DFT results

Task: estimate the HSE06 result for the Ti₃Zn₂O (001) surface (space group P4₁32) (10.1 Å thin film).
Answer: work function φ 3.69 eV

Q: What does HSE06 give for the IrRhAl₂ (110) surface (space group Fm-3m) (6.3 Å thin film)?
A: The work function φ is 4.89 eV.

Q: What does HSE06 give for the (10-10) surface of YbMgSn (space group P-62m) (19.5 Å film)?
A: The work function φ is 3.24 eV.

Task: estimate the r2SCAN+D3(BJ) result for the (110) surface of Sc4ZrRh5 (space group P4/mmm) (9.1 Å film).
Answer: work function φ 4.05 eV

Task: estimate the SG4 result for the (100) surface of HfNiGe (space group Pnma) (9.7 Å film).
Answer: work function φ 4.48 eV

Q: What does HSE06 give for the (001) surface of CaNiIn2 (space group Cmcm) (15.0 Å film)?
A: The work function φ is 4.05 eV.

Task: estimate the GGA-PBEsol result for a (001) film of La3Pt2Cu4 (about 8 Å thick ({10-11} on the underlying hexagonal axes), with Au for the outermost Cu).
Answer: work function φ 3.47 eV

Q: What does r²SCAN give for the Mg₃La₃IrPd₂ (10-10) surface (space group P-62m) (13.0 Å thin film)?
A: The work function φ is 2.79 eV.